Calculated properties

- bare RuAl(110), surface Ru atom (bonded to 6 Al and 4 Ru, and to 2 C of the adsorbate; 0.2 Å above the adsorbate-free surface's top heavy atom) beside reacted tricarbonyl(2,3-dimethylbutadiene)ruthenium (split into C8H10O2Ru (on Al and Ru) and CO (on Ru)), coverage 1.00 per nm²: RPBE ΔSCF on r²SCAN+rVV10 geometries (remark: its lab check passed, but had no case like this; other products may be lower) binding energy offset of the ruthenium 3d5/2 photoemission peak from the substrate's own peak 0.68 eV